Computed values

## iron manganese sulfide (FeMn₂S₄) in Cm, neutral vacant Fe site (Vac_Fe), 28-atom cell
HISS results
total magnetic moment per cell: 1.992 μB
maximum site-projected spin moment: 4.119 μB

## titanium(II) sulfide in P6̄m2, Ti-site Mo (Mo_Ti), 1 in 18
DFT-r2SCAN results
a: 3.267 Å
lattice parameter c: 3.202 Å
average of the 6 shortest interatomic distances from the doping site: 2.485 Å
change in cell volume per atom: -0.248 %

## TiTaIr2 in P4/mmm, (110) surface, 10.2 Å film
DFT-PBEsol results
work function Φ: 4.6 eV

## MnC₆N₆H₈O₂ in C2/m, neutral vacant H site (Vac_H) (site 3 of 3), 46-atom cell
r2SCAN+rVV10 results
average outward displacement of the defect's nearest neighbors: 0.161 Å
maximum atomic displacement in the host lattice: 0.371 Å